Calculated properties

crystal  space group  functional  remark  result
Sr₂SnO₄  Pbam, no. 55  r2SCAN  -  highest phonon frequency 634 cm-1; highest longitudinal phonon frequency at gamma 634 cm-1; mean phonon frequency 294 cm-1; Debye temperature of the mean phonon frequency 565 K; widest phonon gap 0 cm-1; zero point energy 54.8 meV/atom
AgTaO₂F₂  P2₁/m, no. 11  r2SCAN  -  highest phonon frequency 926 cm-1; highest longitudinal phonon frequency at gamma 917 cm-1; mean phonon frequency 290 cm-1; Debye temperature of the mean phonon frequency 556 K; widest phonon gap 57 cm-1; zero point energy 53.9 meV/atom
tau-Hf₃Ni₂₀B₆  -  r2SCAN  -  highest phonon frequency 541 cm-1; mean phonon frequency 262 cm-1; Debye temperature of the mean phonon frequency 502 K; widest phonon gap 124 cm-1; zero point energy 48.7 meV/atom; isochoric specific heat at 298 K 0.350 J/(g K)
Sr₂WN₃  P1̄, no. 2  r2SCAN  -  highest phonon frequency 914 cm-1; highest longitudinal phonon frequency at gamma 912 cm-1; mean phonon frequency 303 cm-1; Debye temperature of the mean phonon frequency 581 K; widest phonon gap 126 cm-1; zero point energy 56.3 meV/atom
CsFeS₂  Immm, no. 71  r2SCAN+rVV10  -  highest phonon frequency 401 cm-1; highest longitudinal phonon frequency at gamma 398 cm-1; mean phonon frequency 180 cm-1; Debye temperature of the mean phonon frequency 345 K; widest phonon gap 47 cm-1; zero point energy 33.5 meV/atom
La₂FeO₅  Pnma, no. 62  r2SCAN+U  has imaginary modes; may be too low, without LO-TO splitting  highest phonon frequency 717 cm-1
CaCu5-type SrCu₅  -  r2SCAN  -  highest phonon frequency 248 cm-1; mean phonon frequency 141 cm-1; Debye temperature of the mean phonon frequency 271 K; widest phonon gap 0 cm-1; zero point energy 26.3 meV/atom; isochoric specific heat at 298 K 0.354 J/(g K)
monoclinic Na₃ScF₆  -  r2SCAN  -  highest phonon frequency 590 cm-1; highest longitudinal phonon frequency at gamma 590 cm-1
α-Li₃BO₃  -  r2SCAN  -  highest phonon frequency 1403 cm-1; highest longitudinal phonon frequency at gamma 1403 cm-1; mean phonon frequency 521 cm-1; Debye temperature of the mean phonon frequency 999 K; widest phonon gap 270 cm-1; zero point energy 96.8 meV/atom
La3ScO6  R-3  r2SCAN  -  highest phonon frequency 591 cm-1; highest longitudinal phonon frequency at gamma 582 cm-1; mean phonon frequency 278 cm-1; Debye temperature of the mean phonon frequency 533 K; widest phonon gap 39 cm-1; zero point energy 51.7 meV/atom
PtSO₄  P4₂/m, no. 84  r2SCAN  -  highest phonon frequency 1165 cm-1; mean phonon frequency 506 cm-1; Debye temperature of the mean phonon frequency 971 K; widest phonon gap 260 cm-1; zero point energy 94.1 meV/atom; isochoric specific heat at 298 K 0.325 J/(g K)
lacunar spinel GaMo₄S₈  F4̄3m, no. 216  r2SCAN  has imaginary modes; may be too low, without LO-TO splitting  highest phonon frequency 481 cm-1
MgCdS2  R-3m  r2SCAN  -  highest phonon frequency 369 cm-1; highest longitudinal phonon frequency at gamma 366 cm-1; mean phonon frequency 182 cm-1; Debye temperature of the mean phonon frequency 348 K; widest phonon gap 0 cm-1; zero point energy 33.8 meV/atom
MnVSbO₆  Pbcn, no. 60  r2SCAN+U  -  highest phonon frequency 875 cm-1; highest longitudinal phonon frequency at gamma 862 cm-1; mean phonon frequency 398 cm-1; Debye temperature of the mean phonon frequency 763 K; widest phonon gap 0 cm-1; zero point energy 73.9 meV/atom
güggenite (Cu₂MgO₃)  -  r2SCAN  -  highest phonon frequency 615 cm-1; highest longitudinal phonon frequency at gamma 615 cm-1; mean phonon frequency 333 cm-1; Debye temperature of the mean phonon frequency 639 K; widest phonon gap 0 cm-1; zero point energy 61.9 meV/atom
Pr₄Si₃S₁₂  R3c, no. 161  r2SCAN  -  highest phonon frequency 568 cm-1; highest longitudinal phonon frequency at gamma 568 cm-1; mean phonon frequency 238 cm-1; Debye temperature of the mean phonon frequency 456 K; widest phonon gap 95 cm-1; zero point energy 44.2 meV/atom
Sr₃Ga₃Ge₂SbO₁₄  P321, no. 150  r2SCAN  -  highest phonon frequency 834 cm-1; mean phonon frequency 365 cm-1; Debye temperature of the mean phonon frequency 700 K; widest phonon gap 64 cm-1; zero point energy 67.9 meV/atom; isochoric specific heat at 298 K 0.449 J/(g K)
PrMn₂Si₂  I4/mmm, no. 139  r2SCAN  -  highest phonon frequency 358 cm-1; mean phonon frequency 207 cm-1; Debye temperature of the mean phonon frequency 397 K; widest phonon gap 52 cm-1; zero point energy 38.5 meV/atom; isochoric specific heat at 298 K 0.370 J/(g K)
RbLi₆(BO₃)₂F  Pnma, no. 62  r2SCAN  -  highest phonon frequency 1396 cm-1; highest longitudinal phonon frequency at gamma 1396 cm-1; mean phonon frequency 474 cm-1; Debye temperature of the mean phonon frequency 909 K; widest phonon gap 243 cm-1; zero point energy 88.2 meV/atom
Gd3WO6(BO3)  P63  r2SCAN  -  highest phonon frequency 1361 cm-1; highest longitudinal phonon frequency at gamma 1361 cm-1; mean phonon frequency 402 cm-1; Debye temperature of the mean phonon frequency 772 K; widest phonon gap 322 cm-1; zero point energy 74.8 meV/atom
Pd₂₅Ge₉  P3̄, no. 147  r2SCAN  -  highest phonon frequency 246 cm-1; mean phonon frequency 137 cm-1; Debye temperature of the mean phonon frequency 264 K; widest phonon gap 18 cm-1; zero point energy 25.5 meV/atom; isochoric specific heat at 298 K 0.245 J/(g K)
LiAuI₄  P2₁/c, no. 14  r2SCAN+rVV10  -  highest phonon frequency 248 cm-1; highest longitudinal phonon frequency at gamma 248 cm-1; mean phonon frequency 104 cm-1; Debye temperature of the mean phonon frequency 200 K; widest phonon gap 24 cm-1; zero point energy 19.4 meV/atom
KCoPO4·H2O  Pc  r2SCAN+U  -  highest phonon frequency 3544 cm-1; highest longitudinal phonon frequency at gamma 3544 cm-1; mean phonon frequency 673 cm-1; Debye temperature of the mean phonon frequency 1292 K; widest phonon gap 1856 cm-1; zero point energy 125.2 meV/atom
Sr₂Ca₂Bi₂O  I4/mmm, no. 139  r2SCAN+rVV10  -  highest phonon frequency 368 cm-1; highest longitudinal phonon frequency at gamma 329 cm-1; mean phonon frequency 144 cm-1; Debye temperature of the mean phonon frequency 277 K; widest phonon gap 0 cm-1; zero point energy 26.9 meV/atom